Calculated properties

Task: estimate the r²SCAN result for a Ga atom (bonded to 4 O; 3.94 Å from the defect) at an O vacancy (charge 0; the missing O was bonded to 2 In and 1 Ga; nearest metals In at 1.7 Å, In at 1.8 Å, Ga at 2.4 Å, Ga at 3.5 Å and In at 3.7 Å) in a-InGaZnO4 obtained at a quenching rate of 270 K ps⁻¹ (remark: such values missed their lab check; a learned potential made the glass; includes a lasting rearrangement of the glass; the sign means little, as η is near 1).
Answer: ⁷¹Ga quadrupolar coupling constant C_Q -9.5 MHz and quadrupolar asymmetry parameter ηQ 0.98